{"compound": "gaseous PdCp(NH2)", "system": "name: amido(cyclopentadienyl)palladium", "method": "ωB97M-V//ωB97X-D3(BJ)", "C 2p contribution to the orbital from which the electron is removed in vertical ionisation [%]": 57, "Pd 4d contribution to the orbital from which the electron is removed in vertical ionisation [%]": 37, "root-mean-square orbital radius r_rms of the electron removed by vertical ionization [angstrom]": 1.9}
{"compound": "gaseous WMe6", "system": "name: hexamethyltungsten", "method": "ωB97M-V//ωB97X-D3(BJ)", "C 2p contribution to the orbital from which the electron is removed in vertical ionisation [%]": 74, "W 5d contribution to the orbital from which the electron is removed in vertical ionisation [%]": 9, "H 1s contribution to the orbital from which the electron is removed in vertical ionisation [%]": 6, "C 2s contribution to the orbital from which the electron is removed in vertical ionisation [%]": 6, "root-mean-square orbital radius r_rms of the electron removed by vertical ionization [angstrom]": 2.2}